Calculated properties

formula  space group  case  method  maximum local spin moment [μ_B]  strain energy per atom [meV/atom]  half-trace of the in-plane stress tensor (compression negative) [GPa]
cubic sodium molybdenum thallium fluoride (NaMoTl2F6)  Fm-3m  biaxial ε∥ = +1%, (111) plane  GGA-PBEsol  1.882  0.460  0.520